{"compound": "La5Au2", "space_group": "C2/c", "method": "DFT-r2SCAN", "ρ_ph(300 K) along the most conductive axis [μΩ-cm]": 236.15}
{"compound": "L12 MnNi3", "space_group": "Pm-3m", "method": "DFT-PBEsol", "ρ_ph(300 K) along the most conductive axis [μΩ-cm]": 5.82, "mean spin polarisation of the phonon-limited current [%]": 62, "unsigned mean current spin polarisation with phonon scattering alone [%]": 62, "largest phonon-limited transport spin polarisation along any direction [%]": 62}
{"compound": "RhCuGa2", "space_group": "Cmme", "method": "DFT-PBEsol", "ρ_ph(300 K) along the most conductive axis [μΩ-cm]": 21.35, "ρ_max/ρ_min over crystal directions": 1.58, "electron-phonon resistivity at 77 K in the Ziman approximation [μΩ-cm]": 4.15, "phonon-limited TCR at 300 K [% per K]": 0.363, "τ_Drude(300 K) [fs]": 37.8, "PBEsol plasma energy [eV]": 2.19}
{"compound": "Mg13Sc3", "space_group": "Amm2, No. 38", "method": "DFT-r2SCAN", "ρ_ph(300 K) along the most conductive axis [μΩ-cm]": 25.53}
{"compound": "Co2Fe", "space_group": "I4/mmm, No. 139", "method": "DFT-PBEsol", "ρ_ph(300 K) along the most conductive axis [μΩ-cm]": 2.53, "mean spin polarisation of the phonon-limited current [%]": 91, "unsigned mean current spin polarisation with phonon scattering alone [%]": 91, "largest phonon-limited transport spin polarisation along any direction [%]": 93}
{"compound": "Ca3KPd8", "space_group": "R3m, No. 160", "method": "DFT-PBEsol", "ρ_ph(300 K) along the most conductive axis [μΩ-cm]": 18.91, "ρ_max/ρ_min over crystal directions": 1.14, "electron-phonon resistivity at 77 K in the Ziman approximation [μΩ-cm]": 3.96, "phonon-limited TCR at 300 K [% per K]": 0.346, "τ_Drude(300 K) [fs]": 22.9, "PBEsol plasma energy [eV]": 3.29}
{"compound": "B3C2Sc2", "space_group": "Cmmm, No. 65", "method": "DFT-r2SCAN", "ρ_ph(300 K) along the most conductive axis [μΩ-cm]": 18.30}